Simulation summary

Calculations on SnSiSe4 in I-4 with PBEsol yield a static relative permittivity of 11.0. With r2SCAN, we obtain for Lu3TaO7 in C2221 a static relative permittivity of 22.1. With r2SCAN+D3(BJ)-ATM, we obtain for CsSrH2F in P4/mmm (under 1 GPa) a static relative permittivity of 12.8. With PBEsol, we obtain for cubic MgO2 a static relative permittivity of 6.6. Calculations on KBrF2 in C2/m with PBEsol yield a static relative permittivity of 5.5. With r2SCAN, we obtain for Cu2SiS3 in Cmc21 ((010)-plane biaxial strain: +1.5%) a static relative permittivity of 9.8. With r2SCAN, we obtain for Sr2ZrTiO6 in C2/m ((001)-plane biaxial strain: -0.8%) a static relative permittivity of 64.1. With r2SCAN, we obtain for bronze-phase TiO2 (-0.5% uniaxial strain parallel to [010]) a static relative permittivity of 29.1. Experiment gives unstrained TiO2 (phase not stated) a static permittivity of 85 (at 10 GHz).